Calculated properties

formula  system  functional  tantalum 5d content of the orbital vacated by vertical electron removal [%]  chlorine 3p content of the orbital vacated by vertical electron removal [%]  iodine 5p content of the orbital vacated by vertical electron removal [%]  vacated-MO fraction outside the free atoms' occupied AO shells (vertical ionization) [%]  r.m.s. radius of the orbital that loses an electron on vertical ionisation [Å]
gaseous TaCl3I  name: trichloroiodotantalum  ωB97M-V//ωB97X-D3(BJ)  65  18  10  6  1.8